PBEsol ΔSCF on r2SCAN+rVV10 geometries gives a surface Ir atom (bonded to 9 Ir, and to Cl and Nb of the adsorbate; 0.1 Å above the adsorbate-free surface's top heavy atom; one of 2 alike) beside intact adsorbed NbCl5 on clean Ir(111) (at a coverage of 0.98/nm²) (remark: its lab check passed, but had no case like this) a core-level Ir 4f7/2 binding energy (from the Fermi level, calibrated to one measured line) of 60.57 eV and a core-level Ir 4f7/2 binding-energy shift (relative to the substrate's own line) of -0.24 eV.